Calculated properties

| crystal | space group | case | functional | result |
|---|---|---|---|---|
| ordered Zr0.5Ti0.5O2 | C2/m | - | DFT (PBEsol) | CBM effective mass 0.75 mₑ |
| IrCo7 intermetallic | P-6m2 | (0001) plane strained biaxially by +1.5% | DFT (PBEsol) | a-axis length 2.568 Å; c lattice constant 15.83 Å; ρ 11.11 g/cc; mean NN distance 2.447 Å; shortest Ir–neighbor distance in the first coordination shell 2.568 Å; distance from Ir to its farthest first-shell neighbor 2.588 Å |